Computed values

formula & space group & case & method & remark & result \\
\hline
Br6 Hg2 Mn1 & P$\bar{3}$1m, No. 162 & - & r²SCAN+rVV10 & - & formation energy -0.7 eV/atom \\
Cu2 Mo1 O4 & Fddd, No. 70 & substitutional N on the O site & r²SCAN, against HSE06's band edges & - & defect's deepest level, from the nearer band edge 0.93 eV; defect's acceptor level, above the valence-band top 0.93 eV; defect's classical barrier to capture 1.92 eV; peak energy of the acceptor's emission 1.36 eV \\
Ni3SiB & C2/m & - & r²SCAN & - & shear modulus 73 GPa; Young's modulus 196 GPa \\
Ba1 O5 Si2 & C2/c, No. 15 & - & r²SCAN & - & shear modulus 35 GPa; Young's modulus 86 GPa \\
Co2 Se3 V1 & P2$_1$/m, No. 11 & - & r²SCAN & - & bulk modulus 24 GPa \\
Na1 O2 V1 & R$\bar{3}$m, No. 166 & - & r²SCAN & - & density 4.26 g/cm³; energy above competing phases -45 meV/atom \\
Hf3 N4 Sc2 & R$\bar{3}$m, No. 166 & - & r²SCAN & - & density 9.86 g/cm³; cohesive energy 6.98 eV/atom; states at Fermi level 0.425 per eV per atom \\
Ho6 O12 Os1 & R$\bar{3}$, No. 148 & - & r²SCAN+rVV10 & - & density 9.13 g/cm³; energy above competing phases -27 meV/atom \\
B1 S1 & R3m, No. 160 & - & optB86b-vdW & - & formation energy -0.5 eV/atom \\
Ag6 Sn2 Sr1 & P4/mmm, No. 123 & - & r²SCAN & - & energy of the cheapest swap of two unlike atoms 0.40 eV \\
Hg16Cd15TcO16Se16 & P1 & - & r²SCAN & the magnetic order is undecided & largest atomic moment 1.99 μB; magnetisation 0.03 T; size of the spin polarisation at Fermi level 1 %; lead of parallel spins over the best other order 2 meV per magnetic atom \\
Cs1 Cu4 S3(101) surface & P4/mmm, No. 123 & - & r²SCAN & - & surface energy 0.3 J/m2 \\